r2SCAN predicts that tetragonal RbMgAgTe2 (I-4m2, #119) (+1% uniaxial strain along [001]) (remark: doubtful: two programs disagree under PBEsol) has a birefringence (extraordinary less ordinary index) of -0.155.
N12 gives monoclinic Sr2Zn2In2GaSn3 (C2, #5) a volume of 25.3 Å³/atom.